HISS run on TaMo₂ (space group No. 129) finished: calculated band-gap energy = 0.00 eV
PBEsol run on SrZn2P4 (space group I4/mmm) finished: calculated band-gap energy = 0.00 eV